Formula, Space group, System, Method, Remark, Isotropic ¹¹⁵In hyperfine coupling a [MHz], Axial ¹¹⁵In hyperfine coupling b (A∥ = a + 2b) [MHz]
bixbyite In2O3, Ia-3, "N on O's site next to N on O's site, charge +2, spin 1, about C2 symmetry, nucleus: In with 4 O at 2.10 to 2.14 Å and 2 N at 2.25 Å, 2.25 Å from the atom with the most spin", HSE, the isotropic part lacks core polarization, -144, 10.5
zinc-blende indium monophosphide, F-43m, "complex of Cd on the In site and Cd on the In site, charge -1, spin 1/2, about C2v symmetry, nucleus: In with 4 P at 2.54 to 2.57 Å, 4.88 Å from the atom with the most spin, mean of 4 alike", HSE, probably depends on the cell's size; the isotropic part lacks core polarization, -32.5, -0.68